Simulation summary

Crystal & System & Method & Remark & Effective coordination of La atoms & Mean La bond length [Å] & Effective coordination of Hf atoms & Mean Hf bond length [Å] & Effective coordination of Nb atoms & Mean Nb bond length [Å] \\
\hline
tetragonal (P42/nmc) HfO2 with La on 3.12% of the cation sites and Nb on 3.12% of the cation sites & stress-free, one quasi-random Hf30LaNbO64 cell & r2SCAN+rVV10 & the tetragonal cell is distorted, and is tetragonal only on average & 7.7 & 2.399 & 6.6 & 2.132 & 4.4 & 1.919 \\